{"formula": "HfSnS3Se", "case": "ultrathin sheet", "xc": "r2SCAN meta-GGA", "mixing enthalpy ΔH_mix with respect to Sn2S3Se and Hf2S3Se in the same 2D structure [meV/atom]": 56.13}